We ran HSEsol on the (0 1 0) facet of LiSeAsS (Cm) (7.9 Å film) and found that its conduction band minimum below the vacuum level is 4.50 eV.
When the (1 1 0) facet of TiRhAs (F-43m) (8.2 Å film) is calculated with DFT-r2SCAN, the conduction band minimum below the vacuum level is 3.98 eV.
We ran WC on the (1 1 0) facet of Pb5SSe4 (I4/m) (13.6 Å film) and found that its conduction band minimum below the vacuum level is 3.67 eV.
We ran HISS+SOC on the (11-20) surface of Cd4ZnS4Te (R3m) (4.1 Å film) and found that its conduction band minimum below the vacuum level is 3.27 eV.
We ran DFT-r2SCAN on the (11-20) facet of CaPdSeO6 (P312) (10.0 Å film) and found that its conduction band minimum below the vacuum level is 5.91 eV.
We ran DFT-r2SCAN on the (0 1 0) facet of Ba2Si (Pnma) (5.3 Å film) (remark: doubtful: the result may have an error that comes from the set-up or the analysis) and found that its conduction band minimum below the vacuum level is 1.96 eV.
When the (11-20) facet of Ca2SF2 (P-3m1) (9.7 Å film) is calculated with DFT-PBEsol, the conduction band minimum below the vacuum level is 1.52 eV.
When the (11-20) facet of CdZn3Te4 (R3m) (8.7 Å film) is calculated with PBEsol+D3, the conduction band minimum below the vacuum level is 3.49 eV.